Simulation summary

DFT (r2SCAN) run on polar orthorhombic (Pca21) Hf₀.₅Zr₀.₅O₂ with Mg on 3.12% of the cation sites and compensating vacancies on 1.56% of the O sites, single-domain (111) epitaxial film at +1% in-plane biaxial strain, single Zr₁₆Hf₁₅MgO₆₃ SQS, 1 ∥ long axis, 3 ∥ polarization defined relative to the fluorite phase (remark: not checked against measurements) finished: C11 = 306 GPa, C22 = 378 GPa, C33 = 382 GPa, C23 = 119 GPa, C13 = 85 GPa, C12 = 111 GPa
DFT (r2SCAN) run on wurtzite AlN with O on 6.25% of the anion sites and compensating vacancies on 2.08% of the cation sites, (0001) film at -3% biaxial strain, Al47N45O3 cell, single domain (remark: not checked against measurements) finished: C11 = 445 GPa, C12 = 178 GPa, C13 = 107 GPa, C33 = 450 GPa, C44 = 105 GPa